Computed values

When galena (PbS) (Fm-3m) (+1.2% shear strain between [001] and [110]) is calculated with PET-MAD-S 1.6 (machine-learned potential), the energy relative to the unstrained cell is 0.173 meV/atom and the shear stress is 0.186 GPa.

When NbSSe3Ta (P3m1) (-1.5% biaxial strain parallel to (0001)) is calculated with PBE+D3(BJ), the energy relative to the unstrained cell is 6.134 meV/atom and the mean in-plane stress, positive in tension is -3.075 GPa.

When Al2GaInO6 (Cm) (-2% biaxial strain parallel to (010)) is calculated with SevenNet-0 (machine-learned potential), the energy relative to the unstrained cell is 8.051 meV/atom and the mean in-plane stress, positive in tension is -5.782 GPa.

When GaGeO6Si (P2) (-0.75% biaxial strain parallel to (010)) is calculated with MACE-MPA-0 (machine-learned potential), the energy relative to the unstrained cell is 0.319 meV/atom and the mean in-plane stress, positive in tension is -0.418 GPa.

When CoGeIrSi (P21) (-1% [001] uniaxial strain) is calculated with DFT (PBEsol), the energy relative to the unstrained cell is 0.406 meV/atom and the uniaxial stress, positive in tension is -1.023 GPa.

When Pt2Cu3Al5 (P4/mmm) (+0.75% biaxial strain in the (001) plane) is calculated with DFT (PBE), the energy relative to the unstrained cell is 0.575 meV/atom and the mean in-plane stress, positive in tension is 0.532 GPa.

We ran MEAM (force field) on Co3Fe4Ni (P4/mmm) (under +2.25% shear between [100] and [001]) and found that its energy relative to the unstrained cell is 2.662 meV/atom and its shear stress is 3.261 GPa.

We ran PET-OMat-S (machine-learned potential) on MgZnSeTe (Pmm2) (+1.5% biaxial strain in the (001) plane) and found that its energy relative to the unstrained cell is 2.054 meV/atom and its mean in-plane stress, positive in tension is 0.756 GPa.

We ran SevenNet-l3i5 (machine-learned potential) on HfTi2NbSi8 (Amm2) (+1.5% biaxial strain in the (001) plane) and found that its energy relative to the unstrained cell is 5.753 meV/atom and its mean in-plane stress, positive in tension is 4.040 GPa.

When ILi (P63mc) (+1.2% biaxial strain parallel to (0001)) is calculated with PET-OMat-S (machine-learned potential), the energy relative to the unstrained cell is 0.754 meV/atom and the mean in-plane stress, positive in tension is 0.296 GPa.

When GeSi3 (P-4m2) (-3% biaxial strain in the (001) plane) is calculated with DFT (PBEsol), the energy relative to the unstrained cell is 19.70 meV/atom and the mean in-plane stress, positive in tension is -5.216 GPa.

We ran DFT (PBE) on HfO4Ti (P21) (-0.5% [100] uniaxial strain) and found that its energy relative to the unstrained cell is 0.237 meV/atom and its uniaxial stress, positive in tension is -1.145 GPa.

We ran DFT (PBEsol) on AlGa2P3 (P3m1) (-1.2% [1-100] uniaxial strain) and found that its energy relative to the unstrained cell is 1.206 meV/atom and its uniaxial stress, positive in tension is -1.587 GPa.

We ran GFN1-xTB (tight binding) on IrO8Ru3 (Cmmm) (+2% (010) biaxial strain, out-of-plane dimension fixed) and found that its energy relative to the unstrained cell is 10.03 meV/atom and its mean in-plane stress, positive in tension is 7.150 GPa.

We ran DFT (PBEsol) on ZnGeN2 (R3m) (+2% uniaxial strain along [0001], other dimensions held) and found that its energy relative to the unstrained cell is 4.222 meV/atom and its uniaxial stress, positive in tension is 6.018 GPa.

We ran DFT-LDA on GeSe2Sn (Pmn21) (+2.4% biaxial strain parallel to (010)) and found that its energy relative to the unstrained cell is 7.385 meV/atom and its mean in-plane stress, positive in tension is 1.948 GPa.